Calculated properties

V₂NbC₂ (vanadium niobium carbide) in C2/c, monoclinic; GGA-PBEsol; bulk modulus: 234 GPa